{"compound": "a-In-Ga-O (cation ratio In:Ga = 2:1)", "system": "O atom (neighbours Ga at 1.89 Å (which has 5 O), Ga at 1.90 Å (4 O), In at 2.18 Å (5 O)), defect-free, melt-quenched sample 1, broadened by 1 eV, energy scale aligned to the experimental peak of ZnO", "method": "LAK with a full core hole on r2SCAN geometries", "remark": "such values missed their lab check; a learned potential made the glass", "onset of the O K-edge absorption (where the cross-section reaches 0.25 Mb) [eV]": 532.08, "centroid of the O K-edge absorption (over 528 to 548 eV) [eV]": 538.60, "peak energy of the O K-edge absorption (1st of 3 peaks) [eV]": 534.2, "peak energy of the O K-edge absorption (2nd of 3 peaks) [eV]": 538.2, "peak energy of the O K-edge absorption (3rd of 3 peaks) [eV]": 546.1}
{"compound": "a-Ga-Zn-O (cation ratio Ga:Zn = 1:2)", "system": "O atom (neighbours Zn at 1.91 Å (which has 4 O), Zn at 1.96 Å (5 O), Zn at 1.99 Å (5 O), Zn at 2.00 Å (5 O)), defect-free, melt-quenched sample 3, broadened by 1 eV, energy scale aligned to the experimental peak of ZnO", "method": "r2SCAN with a full core hole", "remark": "such values missed their lab check; a learned potential made the glass", "onset of the O K-edge absorption (where the cross-section reaches 0.25 Mb) [eV]": 532.25, "centroid of the O K-edge absorption (over 528 to 548 eV) [eV]": 538.98, "peak energy of the O K-edge absorption (1st of 3 peaks) [eV]": 535.1, "peak energy of the O K-edge absorption (2nd of 3 peaks) [eV]": 544.3, "peak energy of the O K-edge absorption (3rd of 3 peaks) [eV]": 546.9}
{"compound": "amorphous InGaZnO4 of low density (5.53 g/cm³)", "system": "O atom (neighbours Ga at 1.82 Å (which has 4 O), Ga at 1.89 Å (5 O), Zn at 2.01 Å (5 O)), defect-free, quenched sample 6, 1 eV broadening, energy scale calibrated to ZnO's measured peak", "method": "r2SCAN with half a core hole", "remark": "such values missed their lab check; a learned potential made the glass", "onset of the O K-edge absorption (where the cross-section reaches 0.25 Mb) [eV]": 532.75, "centroid of the O K-edge absorption (over 528 to 548 eV) [eV]": 539.14, "peak energy of the O K-edge absorption (1st of 2 peaks) [eV]": 535.8, "peak energy of the O K-edge absorption (2nd of 2 peaks) [eV]": 545.4}
{"compound": "a-Ga-Zn-O (cation ratio Ga:Zn = 2:1)", "system": "O atom (neighbours Ga at 1.91 Å (which has 4 O), Ga at 1.97 Å (4 O), Ga at 2.09 Å (5 O), Zn at 2.25 Å (4 O); 2.0 Å from the defect) at an O vacancy (charge +2; the missing O was bonded to 2 Ga and 1 Zn; nearest metals Zn at 1.9 Å, Ga at 1.9 Å, Ga at 3.0 Å, Zn at 3.3 Å and Ga at 3.5 Å), broadening = 1 eV, energy calibrated to expt. ZnO peak", "method": "r2SCAN with half a core hole", "remark": "such values missed their lab check; a learned potential made the glass", "onset of the O K-edge absorption (where the cross-section reaches 0.25 Mb) [eV]": 532.37, "centroid of the O K-edge absorption (over 528 to 548 eV) [eV]": 538.84, "peak energy of the O K-edge absorption (1st of 3 peaks) [eV]": 534.9, "peak energy of the O K-edge absorption (2nd of 3 peaks) [eV]": 539.3, "peak energy of the O K-edge absorption (3rd of 3 peaks) [eV]": 543.6}
{"compound": "a-Ga-Zn-O (cation ratio Ga:Zn = 1:1)", "system": "O atom (neighbours Ga at 1.83 Å (which has 4 O), Ga at 1.83 Å (4 O), Zn at 1.99 Å (4 O)), defect-free, melt-quenched sample 4, broadened by 1 eV, energy scale aligned to the experimental peak of ZnO", "method": "LAK with a full core hole on r2SCAN geometries", "remark": "such values missed their lab check; a learned potential made the glass", "onset of the O K-edge absorption (where the cross-section reaches 0.25 Mb) [eV]": 532.57, "centroid of the O K-edge absorption (over 528 to 548 eV) [eV]": 538.89, "peak energy of the O K-edge absorption (1st of 2 peaks) [eV]": 535.6, "peak energy of the O K-edge absorption (2nd of 2 peaks) [eV]": 539.1}
{"compound": "amorphous In-Ga-Zn-O (In:Ga:Zn = 1:3:2)", "system": "O atom (of a hydroxyl; neighbours Zn at 1.91 Å (which has 4 O), Zn at 2.01 Å (4 O), Zn at 2.09 Å (5 O); H at 0.993 Å; 0.99 Å from the defect) at interstitial H (charge +1; as a hydroxyl; nearest metals Ga at 2.3 Å, Zn at 2.4 Å, Zn at 2.4 Å, Ga at 2.7 Å and Zn at 2.7 Å), broadening = 1 eV, energy calibrated to expt. ZnO peak", "method": "r2SCAN with a full core hole", "remark": "such values missed their lab check; a learned potential made the glass", "onset of the O K-edge absorption (where the cross-section reaches 0.25 Mb) [eV]": 533.95, "centroid of the O K-edge absorption (over 528 to 548 eV) [eV]": 540.04, "peak energy of the O K-edge absorption (1st of 2 peaks) [eV]": 539.9, "peak energy of the O K-edge absorption (2nd of 2 peaks) [eV]": 547.1}
{"compound": "a-In-Zn-O (cation ratio In:Zn = 5:1)", "system": "O atom (neighbours Zn at 2.01 Å (which has 4 O), In at 2.04 Å (6 O), Zn at 2.07 Å (4 O), In at 2.11 Å (6 O)), defect-free, melt-quenched sample 6, broadened by 1 eV, energy scale aligned to the experimental peak of ZnO", "method": "r2SCAN with half a core hole", "remark": "such values missed their lab check; a learned potential made the glass", "onset of the O K-edge absorption (where the cross-section reaches 0.25 Mb) [eV]": 531.82, "centroid of the O K-edge absorption (over 528 to 548 eV) [eV]": 538.70, "peak energy of the O K-edge absorption (1st of 2 peaks) [eV]": 533.5, "peak energy of the O K-edge absorption (2nd of 2 peaks) [eV]": 539.2}
{"compound": "amorphous In-Ga-Zn-O (In:Ga:Zn = 2:1:1)", "system": "O atom (neighbours Ga at 1.91 Å (which has 4 O), Zn at 1.96 Å (4 O), In at 2.24 Å (6 O), In at 2.33 Å (6 O); 2.3 Å from the defect) at an O vacancy (charge +2; the missing O was bonded to 1 In and 2 Ga; nearest metals In at 2.0 Å, Ga at 2.6 Å, Ga at 2.7 Å, Zn at 3.1 Å and Zn at 3.3 Å), broadening = 1 eV, energy calibrated to expt. ZnO peak", "method": "LAK with a full core hole on r2SCAN geometries", "remark": "such values missed their lab check; a learned potential made the glass", "onset of the O K-edge absorption (where the cross-section reaches 0.25 Mb) [eV]": 531.51, "centroid of the O K-edge absorption (over 528 to 548 eV) [eV]": 538.59, "peak energy of the O K-edge absorption (1st of 4 peaks) [eV]": 532.8, "peak energy of the O K-edge absorption (2nd of 4 peaks) [eV]": 538.8, "peak energy of the O K-edge absorption (3rd of 4 peaks) [eV]": 541.3, "peak energy of the O K-edge absorption (4th of 4 peaks) [eV]": 545.8}
{"compound": "a-Ga-Zn-O (cation ratio Ga:Zn = 5:1)", "system": "O atom (neighbours Ga at 1.86 Å (which has 4 O), Ga at 1.89 Å (4 O), Zn at 1.99 Å (4 O); 2.47 Å from the defect) at an O vacancy (charge +2; the missing O was bonded to 2 Ga and 1 Zn; nearest metals Zn at 2.1 Å, Ga at 2.4 Å, Ga at 2.6 Å, Ga at 2.9 Å and Ga at 3.2 Å), broadening = 1 eV, energy calibrated to expt. ZnO peak", "method": "LAK with a full core hole on r2SCAN geometries", "remark": "such values missed their lab check; a learned potential made the glass", "onset of the O K-edge absorption (where the cross-section reaches 0.25 Mb) [eV]": 532.66, "centroid of the O K-edge absorption (over 528 to 548 eV) [eV]": 538.39, "peak energy of the O K-edge absorption (1st of 3 peaks) [eV]": 535.1, "peak energy of the O K-edge absorption (2nd of 3 peaks) [eV]": 539.7, "peak energy of the O K-edge absorption (3rd of 3 peaks) [eV]": 542.4}
{"compound": "amorphous In-Ga oxide (In:Ga = 1:1)", "system": "O atom (of a hydroxyl; neighbours Ga at 1.87 Å (which has 4 O), Ga at 1.88 Å (4 O); H at 1.014 Å; 1.01 Å from the defect) at interstitial H (charge +1; as a hydroxyl; nearest metals Ga at 2.3 Å, Ga at 2.4 Å, Ga at 2.7 Å, Ga at 2.8 Å and In at 2.9 Å), 1 eV broadening, energy scale calibrated to ZnO's measured peak", "method": "r2SCAN with a full core hole", "remark": "such values missed their lab check; a learned potential made the glass", "onset of the O K-edge absorption (where the cross-section reaches 0.25 Mb) [eV]": 534.24, "centroid of the O K-edge absorption (over 528 to 548 eV) [eV]": 539.84, "peak energy of the O K-edge absorption (the only peak) [eV]": 539.0}
{"compound": "amorphous In-Ga-Zn-O (In:Ga:Zn = 1:1:2)", "system": "O atom (of a hydroxyl; neighbours Zn at 1.97 Å (which has 4 O), Zn at 2.00 Å (4 O), Zn at 2.38 Å (4 O); H at 0.982 Å; 0.98 Å from the defect) at interstitial H (charge +1; as a hydroxyl; nearest metals Zn at 2.3 Å, Zn at 2.4 Å, Ga at 2.8 Å, Zn at 3.1 Å and Ga at 3.2 Å), broadening = 1 eV, energy calibrated to expt. ZnO peak", "method": "r2SCAN with half a core hole", "remark": "such values missed their lab check; a learned potential made the glass", "onset of the O K-edge absorption (where the cross-section reaches 0.25 Mb) [eV]": 533.41, "centroid of the O K-edge absorption (over 528 to 548 eV) [eV]": 540.20, "peak energy of the O K-edge absorption (1st of 3 peaks) [eV]": 539.2, "peak energy of the O K-edge absorption (2nd of 3 peaks) [eV]": 541.3, "peak energy of the O K-edge absorption (3rd of 3 peaks) [eV]": 547.3}
{"compound": "a-In-Zn-O (cation ratio In:Zn = 1:2)", "system": "O atom (neighbours Zn at 2.00 Å (which has 4 O), In at 2.13 Å (5 O), In at 2.19 Å (6 O), In at 2.20 Å (5 O)), defect-free, melt-quenched sample 4, broadened by 1 eV, energy scale aligned to the experimental peak of ZnO", "method": "LAK with a full core hole on r2SCAN geometries", "remark": "such values missed their lab check; a learned potential made the glass", "onset of the O K-edge absorption (where the cross-section reaches 0.25 Mb) [eV]": 531.68, "centroid of the O K-edge absorption (over 528 to 548 eV) [eV]": 538.53, "peak energy of the O K-edge absorption (1st of 3 peaks) [eV]": 533.3, "peak energy of the O K-edge absorption (2nd of 3 peaks) [eV]": 537.1, "peak energy of the O K-edge absorption (3rd of 3 peaks) [eV]": 539.6}